ordered Sc0.8Al0.1Ga0.1N (#166)
functional: LDA (VWN)
remark: doubtful: it includes the strain energy of another functional's geometry
ΔH_mix relative to Sc4GaN5 (R-3m) and Sc4AlN5 (R-3m): 0.680 meV/atom